DFT results

crystal & space group & case & method & formation energy [eV] \\
\hline
Au₂In₂Sr & Pnma & neutral Au-site vacancy, Wyckoff position 4c at (0.41, 0.25, 0.48), Au-rich limit & r²SCAN & 1.00 \\